{"compound": "a C dangling bond (backed by three C, a C on a Si site of the top layer) near the interface of SiO2 on the polar faces of 4H-SiC (model 4)", "system": "0.9 Å into the 4H-SiC from interface 1, the Si face, (0001), of 4H-SiC against SiO2, total charge -1, reaction: C-H → bare C + H in a nearby bond", "method": "DFT-r2SCAN", "remark": "one path at one site in one model; the bonds that change differ from those named; the products have a lower arrangement; the same calculation in HSE06 missed its lab check", "energy of the final state relative to the neutral passivated site alone and an electron at the conduction edge of 4H-SiC [eV]": 3.68}